Simulation summary

a parallel bilayer of BN with its upper layer shifted 5/12 of the cell's long diagonal from Ab Ab stacking (under a vertical pressure of 8 GPa, sites lettered from the bottom, anions in capitals, Ab Bc is at 1/3) was studied in r2SCAN+rVV10 (remark: not checked against measurements), where its energy (enthalpy) relative to Ab Bc stacking equals 7.44 meV per unit cell, its vdW gap d_vdW (atomic plane to atomic plane) equals 2.934 Å and its electrostatic potential of the top vacuum region relative to the bottom one equals 201.9 mV.